{"formula": "clean W(110)", "case": "surface W atom (bonded to 10 W, and to S of the adsorbate; level with the adsorbate-free surface's top heavy atom; one of 4 alike) beside reacted COS (split into CO (on W) and S (on W)), coverage = 0.88/nm2", "xc": "PBEsol ΔSCF on r²SCAN+rVV10 geometries", "remark": "its lab check passed, but had no case like this; other products may be lower", "binding energy of the W 4f7/2 photoemission line (zero at the Fermi level, calibrated using one measured line) [eV]": 31.28, "ΔBE(W 4f7/2) vs. the substrate peak [eV]": -0.11}
{"formula": "clean TiN(100) surface", "case": "W atom (in C10H24N3W; bonded to 3 N, and to N of the surface) of the adsorbed product of the step W(NtBu)2(NMe2)2 → W(NtBu)2(NMe2)* + NMe2*, coverage = 0.86/nm2", "xc": "RPBE ΔSCF on r²SCAN+rVV10 geometries", "remark": "its lab check passed, but had no case like this; its calibration, in a metal, may not carry over; the product may have lower forms; less sure for a transition metal in a compound", "binding energy of the W 4f7/2 photoemission line (zero at the Fermi level, calibrated using one measured line) [eV]": 32.42}
{"formula": "OH-terminated m-HfO2(-111) (terminal OH: 2.3 nm⁻², bridging OH: 2.3 nm⁻²)", "case": "W atom (bonded to 6 Cl, and to O of the surface) of intact adsorbed WCl6, coverage = 0.76/nm2", "xc": "PBEsol ΔSCF on r²SCAN+rVV10 geometries", "remark": "its lab check passed, but had no case like this; its calibration, in a metal, may not carry over; at best metastable, as a reacted form is lower; a bond of the surface opens; less sure, as electrons probably drifted into a level that the hole pulls down; less sure for a transition metal in a compound", "W 4f7/2 binding energy (referenced to the vacuum level of the adsorbate-free surface, calibrated to one measured line) [eV]": 40.54}